Calculated properties

crystal & case & theory & remark & ²⁷Al Fermi contact coupling A_iso [MHz] & ²⁷Al dipolar hyperfine coupling b (A_∥ = a_iso + 2b) [MHz] \\
\hline
2H-aluminium nitride & Sc-for-Al substitution next to a Ti-for-Al substitution, charge 0, spin 1/2, about Cs symmetry, nucleus: Al with 4 N at 1.88 to 1.91 Å, 3.02 Å from the atom with the most spin & HSE & the isotropic part lacks core polarization & 25.2 & 1.11 \\